{"compound": "Si on Ga's site near the interface of amorphous Al2O3 on β-Ga2O3(-201)", "system": "depth 2.3 Å in β-Ga2O3 (from interface 1)", "method": "TASK", "remark": "one site in one model; shallow levels aren't counted", "stable charge across the gap of β-Ga2O3 [e]": 1}